amorphous 76.5ZnO–23.5In2O3 (mol%)
functional: r2SCAN with HSE06's shift
remark: a learned potential made the glass
refractive index at 633 nm: 2.156

amorphous 86ZnO–7.5Ga2O3–6.5SnO2 (mol%)
functional: r2SCAN with HSE06's shift
remark: a learned potential made the glass
refractive index at 633 nm: 2.030

amorphous Zn41Ge30Sn29 oxide
functional: r2SCAN with HSE06's shift
remark: a learned potential made the glass
refractive index at 633 nm: 1.956

amorphous 62.1ZnO–27.6In2O3–10.3Ga2O3 (mol%)
functional: r2SCAN with HSE06's shift
remark: a learned potential made the glass
refractive index at 633 nm: 2.082

amorphous 86.4ZnO–13.6In2O3 (mol%)
functional: r2SCAN with HSE06's shift
remark: a learned potential made the glass
refractive index at 633 nm: 2.184

amorphous 49.6Ga2O3–18.5In2O3–31.9SiO2 (mol%)
functional: r2SCAN with HSE06's shift
remark: a learned potential made the glass
refractive index at 633 nm: 1.846

amorphous Al76La15Si9 oxynitride with 26% N
functional: r2SCAN with HSE06's shift
remark: a learned potential made the glass
refractive index at 633 nm: 1.864

amorphous 37In2O3–41.1SnO2–21.9ZnO (mol%)
functional: r2SCAN with HSE06's shift
remark: a learned potential made the glass
refractive index at 633 nm: 2.110

amorphous In59Ge30Al11 oxide
functional: r2SCAN with HSE06's shift
remark: a learned potential made the glass
refractive index at 633 nm: 1.969

amorphous 47.6In2O3–30.6ZnO–13.7Ga2O3–8.1SnO2 (mol%)
functional: r2SCAN with HSE06's shift
remark: a learned potential made the glass
refractive index at 633 nm: 2.104

amorphous 66.7SiO2–14La2O3–12.7B2O3–6.7P2O5 (mol%)
functional: r2SCAN with HSE06's shift
remark: a learned potential made the glass
refractive index at 633 nm: 1.591

amorphous 55.5In2O3–26.4Al2O3–18.2SnO2 (mol%)
functional: r2SCAN with HSE06's shift
remark: a learned potential made the glass
refractive index at 633 nm: 1.979

amorphous 76.3SnO2–16.1ZnO–7.5In2O3 (mol%)
functional: r2SCAN with HSE06's shift
remark: a learned potential made the glass
refractive index at 633 nm: 2.079

amorphous 29.3In2O3–57.1SnO2–13.6Ga2O3 (mol%)
functional: r2SCAN with HSE06's shift
remark: a learned potential made the glass
refractive index at 633 nm: 2.069

amorphous 57.5ZnO–32SnO2–10.5Ga2O3 (mol%)
functional: r2SCAN with HSE06's shift
remark: a learned potential made the glass
refractive index at 633 nm: 2.028

amorphous 70.7SiO2–22La2O3–7.3ZnO (mol%)
functional: r2SCAN with HSE06's shift
remark: a learned potential made the glass
refractive index at 633 nm: 1.749